First-principles data

Ir–ring bond cleavage in adsorbed Ir(cyclo[C(CH2)CHCHCHCH]) on Ir(100), giving Ir* and cyclo[C(CH2)CHCHCHCH]* by rev-vdW-DF2 → length of the breaking Ir-C bond in the transition state 2.76 Å, absolute value of the transition-state imaginary frequency, frozen slab 92 cm-1, q_Bader(ads) at the TS -0.24 e, E_ZPE(TS) − E_ZPE(IS) -0.01 eV